crystal	case	theory	Q_Bader of Mo (ground state) [e]	Bader charge of Mo with the core hole (hole charge included) [e]	range of initial-state Mo 3d5/2 core-level shifts among like atoms (max − min) [eV]
bare Mo(110)	surface Mo atom (bonded to 10 Mo, and to 2 C of the adsorbate; 0.1 Å above the adsorbate-free surface's top heavy atom; one of 2 alike) beside intact adsorbed hexafluoroacetylacetone (enol), coverage 0.89 per nm²	r²SCAN on r²SCAN+rVV10 geometries	0.26	-0.21	0.06